We ran r2SCAN+rVV10 on a free-standing (010)-cut slab of Pbca TiO$_{2}$ (brookite) containing 8 layers of metal atoms (indexed on a 9.2 × 5.4 × 5.1 Å cell, bare) (remark: not checked against measurements) and found that its surface excess stress parallel to the cell edge of length 5.12 Å (positive values indicate tension) is 0.87 N/m, its transverse surface stress (90° to the 5.12 Å cell axis, tensile > 0) is -2.13 N/m and its shear surface stress along the 5.12 Å cell edge (absolute value) is 0.00 N/m.